DFT (r2SCAN) gives tetragonal Nb5 Si2 (P42/nmc, no. 137) a formation energy of -0.4 eV per atom.
HSEsol gives Li2Mg4BeSe6 (I-4) a formation energy of -1.2 eV per atom.
r2SCAN+rVV10 gives triclinic Cu4 Se5 W1 (P-1, no. 2) a formation energy of -0.3 eV per atom.
r2SCAN+rVV10 predicts that PtWSe3 (P3) has a formation energy of -0.4 eV per atom.
r2SCAN+rVV10 gives triclinic Al2 O6 Sn1 Zn1 (P1, no. 1) a formation energy of -2.6 eV per atom.
r2SCAN+rVV10 gives monoclinic Sb4 Sc2 V3 (P21/m, no. 11) a formation energy of -0.6 eV per atom.
r2SCAN+rVV10 predicts that monoclinic Se5 Ti2 (C2/m, no. 12) has a formation energy of -1.1 eV per atom.
r2SCAN+rVV10 predicts that triclinic Ag5 S4 Ti1 (P-1, no. 2) has a formation energy of -0.5 eV per atom.
DFT (r2SCAN) predicts that orthorhombic aluminum oxyfluoride (Pmn21, no. 31) has a formation energy of -3.5 eV per atom.
r2SCAN+rVV10 gives cubic Ge2 K1 Te3 Tl1 (P213, no. 198) a formation energy of -0.3 eV per atom.
In experiments on GeF2 (P212121), the formation enthalpy is -157.3 kcal/mol (single crystal, 298 K, fluorine bomb calorimetry). DFT (r2SCAN) gives orthorhombic germanium difluoride (P212121, no. 19) a formation energy of -2.2 eV per atom.
DFT (r2SCAN) gives tetragonal Al1 Te2 Tl1 (I-42d, no. 122) a formation energy of -0.5 eV per atom.
DFT (r2SCAN) gives hexagonal Fe3 Ir1 Y2 (P63/mmc, no. 194) a formation energy of -0.3 eV per atom.
r2SCAN+rVV10 predicts that monoclinic Ir1 Pd1 S5 Zn2 (Pm, no. 6) has a formation energy of -0.6 eV per atom.
r2SCAN+rVV10 gives trigonal C3 Sb4 (P321, no. 150) a formation energy of 0.0 eV per atom.
DFT (r2SCAN) gives monoclinic Nb2 O5 Ta1 (Cm, no. 8) a formation energy of -2.6 eV per atom.
In experiments on Be1 Cl4 Li2 (phase not stated), the formation enthalpy is -1320 kJ/mol, or -1.9544 eV/atom (298 K). r2SCAN0 gives tetragonal Be1 Cl4 Li2 (P-42c, no. 112) a formation energy of -1.9 eV per atom.
r2SCAN+rVV10 gives triclinic N1 O5 Ta1 (P-1, no. 2) a formation energy of -1.6 eV per atom.
r2SCAN+rVV10 gives monoclinic B2 Bi1 Se6 (P21/c, no. 14) a formation energy of -0.2 eV per atom.
DFT (r2SCAN) predicts that Li4O(O2) (Pnma) has a formation energy of -1.6 eV per atom.
DFT (r2SCAN) gives trigonal Fe4 Hf1 Mn3 Ta3 Zn1 (P3m1, no. 156) a formation energy of -0.1 eV per atom.
r2SCAN+U gives triclinic Ca1 Fe6 O10 (P-1, no. 2) a formation energy of -1.9 eV per atom.
DFT (r2SCAN) predicts that Co3ZnGa3 (Pnma) has a formation energy of -0.2 eV per atom.
r2SCAN+rVV10 gives monoclinic Co1 H1 Mn1 O4 (Pc, no. 7) a formation energy of -1.6 eV per atom.